Computed values

| Compound | Case | Method | Remark | Reaction energy (each species adsorbed separately) [eV] |
|---|---|---|---|---|
| loss of one H atom from adsorbed Ru(OH) to the Ru(101̄1) surface, leaving RuO* and H* | - | rev-vdW-DF2 | this method puts whole depositions too far uphill | -0.14 |
| reaction cyclo[C(CH2CH3)CHCH(O)CHCHCH]* → PhEt* + O* on Mo(111) | PhEt: ethylbenzene | rev-vdW-DF2 | not checked against measurements | -1.14 |